Simulation summary

| Compound | Symmetry | Case | Theory | Remark | Calculated band gap E$_{g}$ [eV] | observed |
|---|---|---|---|---|---|---|
| tetragonal Hf$_{2}$O$_{9}$Pb$_{3}$Sn | #123 | on the lattice of Pb3SnTi2O9 | HSE | - | 3.57 | - |
| orthorhombic ordered Ti$_{5}$Ge$_{2.5}$Si$_{0.5}$ | #38 | +3% biaxial strain in the (100) plane, other dimensions held | GGA-PBE | - | 0.00 | - |
| monoclinic ordered In$_{0.5}$Al$_{1.5}$O$_{3}$ | #6 | - | GGA-PBE | - | 2.03 | - |
| orthorhombic O$_{4}$SiTi | #65 | - | GW (G0W0@PBE) | - | 2.87 | - |
| orthorhombic InN$_{3}$Sc$_{2}$ | #71 | +2.4% biaxial strain in the (001) plane | LDA | - | 1.05 | - |
| orthorhombic GaLi$_{2}$ | #63 | +1.5% biaxial strain in the (010) plane | SCAN | - | 0.00 | - |
| monoclinic CdMg$_{2}$Te$_{4}$Zn | #6 | - | HSE06@PBE | - | 2.10 | - |
| LiBi2NbO6 | Pm | +2% biaxial strain in the (010) plane | GGA-PBEsol | - | 2.49 | - |
| CdO$_{4}$Sn$_{3}$ | - | 2D sheet, -1% uniaxial strain in its plane, at right angles to a shortest lattice vector | HSE06@PBE | - | 2.56 | - |
| rock-salt RbCl | Fm-3m | - | GGA-PBEsol | - | 4.70 | band gap 8.2 eV (rocksalt, 80 K, direct, Γ15(3/2)-Γ1 interband threshold, optical absorption) |
| tetragonal Ba$_{2}$Hf$_{3}$O$_{9}$Pb | #123 | at 5 GPa | BLYP | - | 3.70 | - |
| TaReS3Se | P3m1 | - | vdW-DF-C09 | - | 0.00 | - |
| orthorhombic CdSSe$_{4}$ | #31 | +1.6% uniaxial strain along [100] | PBE+D3(BJ) | - | 0.55 | - |
| orthorhombic CdMgO$_{4}$Zn$_{2}$ | #38 | - | GW (G0W0@PBE) | - | 1.61 | - |
| GeSi2N4 | Pm | -1.6% uniaxial strain along [001] | GFN1-xTB (tight binding) | - | 3.89 | - |
| monoclinic O$_{5}$TaV | #6 | - | GGA-PBE | - | 0.75 | - |
| rhombohedral CuO$_{2}$Zn | #166 | at 12 GPa | HSEsol | - | 0.00 | - |
| tetragonal Br$_{4}$Cu$_{5}$F | #139 | at 9 GPa | r²SCAN+D3(BJ) | doubtful: the gap is so narrow that the bands may be crossed or inverted | 0.04 | - |
| orthorhombic GePbSSe | #26 | - | LDA | - | 0.70 | - |
| hexagonal CdHfIn$_{2}$O$_{6}$ | #187 | - | GGA-PBE | - | 0.00 | - |
| orthorhombic In$_{2}$N$_{5}$Sc$_{2}$Y | #71 | +0.8% biaxial strain in the (001) plane | GGA-PBE | - | 1.01 | - |
| Li2TaNbO6 | R-3 | - | revTPSS | - | 2.76 | - |
| rhombohedral ordered Mg$_{0.5}$Zn$_{0.5}$Te | #160 | - | GGA-PBEsol | - | 1.41 | - |
| orthorhombic AlAsGaP | #25 | -0.5% biaxial strain in the (001) plane | PBEsol+D3(BJ) | - | 1.22 | - |